Simulation summary

clean Cu(111), reaction RuO4 → RuO3* + O* at a full inhibitor layer of acetylacetone (enol) (bound by Hacac → C5H7O2* + ½ H2; 2.7 per nm²), less one molecule per cell,, cell footprint 1.48 nm² / r2SCAN+rVV10 / interatomic distance between the reacting ruthenium and oxygen atoms at the transition state 2.63 Å / interatomic distance between the reacting ruthenium and copper atoms at the transition state 2.59 Å / interatomic distance between the reacting oxygen and copper atoms at the transition state 1.88 Å